Simulation summary

formula; space group; method; result
Ba5O21Yb8Zn4; #87; r²SCAN; "electrons per atom (filled shells, Ba 5p) 5.8; band centre from the valence band top (filled shells, Ba 5p) -11.25 eV; electrons per atom (filled shells, Yb 5d) 1.3; band centre from the valence band top (filled shells, Yb 5d) -3.13 eV; electrons per atom (filled shells, Yb 4f) 13.1; band centre from the valence band top (filled shells, Yb 4f) -1.51 eV"
Ni2MnSbO6; P1; r²SCAN+U; magnetic moment 0.40 μB/atom
V4GaAsN2; P-6m2; r²SCAN; "colour CIELAB (L*) 79; colour CIELAB (a*) -2; colour CIELAB (b*) 5; colour CIELAB (C*) 5"
ScTiNiSi2; C2/m; r²SCAN; "interband ε2 (3 eV) 13; interband ε2 (5 eV) 10"
Y3As2Se; Immm; r²SCAN; "reflectance (450 nm) 32 %; reflectance (550 nm) 27 %; reflectance (633 nm) 25 %; reflectance (650 nm) 24 %"
AlBaGaSe4; #125; r²SCAN+rVV10 shifted to the HSE06 gap; "refractive index at long wavelengths 2.30; electronic permittivity 5.30; refractive index at 589 nm 2.42; birefringence at long wavelengths 0.120; birefringence at 589 nm 0.144; Abbe number 15"
Pt5RhV2; #38; r²SCAN; magnetic moment 0.17 μB/atom
RhSc6Sn2; #189; r²SCAN; "unscreened plasma energy of free electrons 2.80 eV; least unscreened plasma energy over polarisations 1.50 eV; lowest plasmon 13.99 eV; sunlight absorbed by an opaque piece 49 %; daylight through a 10 nm film 33 %; width of hyperbolic range 0.00 eV"
CeCl8CuK2; #2; r²SCAN+rVV10 shifted to the HSE06 gap; "calculated onset above band gap 0.13 eV; onset of direct absorption at 10 per μm 2.69 eV; direct absorption at 589 nm 0.00 per μm; efficiency of an ideal solar cell 0.5 μm thick by direct absorption 10.3 %"
CrIr5; Cmmm; r²SCAN; "plasma frequency 7.27 eV; rms Fermi velocity 6.21 ×10⁵ m/s; resistivity times mean free path 6.22 ×10⁻¹⁶ Ω m²; lowest plasma frequency 6.41 eV; highest plasma frequency 7.70 eV; resistivity times mean free path along best axis 5.61 ×10⁻¹⁶ Ω m²"
TaNbAl6; P4/mmm; r²SCAN; "reflectance (450 nm) 55 %; reflectance (550 nm) 52 %; reflectance (633 nm) 55 %; reflectance (650 nm) 55 %"
Os4Si12Y3; #64; r²SCAN; states at the Fermi level 0.20 per eV per atom
Ag4Pd; #12; r²SCAN; "mean Bader charge (Pd) -0.23 e; mean Bader charge (Ag) 0.06 e"
Pd2As; P-62m; r²SCAN; "mean Bader basin volume (Pd) 15.9 Å³; mean Bader basin volume (As) 15.1 Å³"
Br6NaNpTl; #163; HSE06; calculated least direct gap 2.42 eV
Sr2YPd9; R-3m; r²SCAN; resistivity times mean free path along worst axis 31.9 ×10⁻¹⁶ Ω m²
UTeO5; Pbcm; r²SCAN+rVV10; "field gradient Vzz (U) 86.1 ×10²¹ V/m²; field gradient's asymmetry (U) 0.72; field gradient Vzz (Te) -52.3 ×10²¹ V/m²; field gradient's asymmetry (Te) 0.27"
AgFPbS; #129; r²SCAN; "nearest neighbours (Pb–F) 2.53 Å; nearest neighbours (Ag–S) 2.69 Å"
Ag2PoS6V3; #189; r²SCAN; "mean Bader basin volume (Ag) 20.8 Å³; mean Bader basin volume (V) 9.1 Å³; mean Bader basin volume (Po) 30.4 Å³; mean Bader basin volume (S) 20.3 Å³"
MgAg2Ga2; C2/m; r²SCAN; "plasma frequency 7.28 eV; rms Fermi velocity 10.9 ×10⁵ m/s; resistivity times mean free path 10.6 ×10⁻¹⁶ Ω m²; lowest plasma frequency 6.23 eV; highest plasma frequency 8.17 eV; resistivity times mean free path along best axis 8.72 ×10⁻¹⁶ Ω m²"
Al2Eu2Ge4Sr; #12; r²SCAN; "magnetisation 0.77 T; spin polarisation at Fermi level 75 %"
Ag3Y2; #43; r²SCAN; "colour CIELAB (L*) 86; colour CIELAB (a*) -2; colour CIELAB (b*) 9; colour CIELAB (C*) 9"
Ba2O6SmU; #87; r²SCAN+U shifted to the HSE06 gap; "refractive index at long wavelengths 1.99; electronic permittivity 3.94; refractive index at 589 nm 2.02; birefringence at long wavelengths 0.029; birefringence at 589 nm 0.031; Abbe number 37"
Br2ClInMn; #11; r²SCAN+U+rVV10; "nearest neighbours (Mn–Cl) 2.47 Å; nearest neighbours (Mn–Br) 2.67 Å; nearest neighbours (In–Cl) 2.98 Å"